[DFT (r2SCAN)] cuprite dicopper oxide, absolute temperature 300 K: 50% quantile of the κL-weighted phonon frequency distribution = 143 cm^-1, 90% quantile of the κL-weighted phonon frequency distribution = 311 cm^-1
[DFT (r2SCAN)] Hf₃GeO₈ in #215, absolute temperature 600 K: 50% quantile of the κL-weighted phonon frequency distribution = 64 cm^-1, 90% quantile of the κL-weighted phonon frequency distribution = 313 cm^-1
[DFT (r2SCAN)] In₃Cs in #119, absolute temperature 300 K: 50% quantile of the κL-weighted phonon frequency distribution = 20 cm^-1, 90% quantile of the κL-weighted phonon frequency distribution = 59 cm^-1
[r2SCAN+rVV10] AgAlSe₂ (silver aluminum diselenide) in #84, absolute temperature 300 K: 50% quantile of the κL-weighted phonon frequency distribution = 66 cm^-1, 90% quantile of the κL-weighted phonon frequency distribution = 149 cm^-1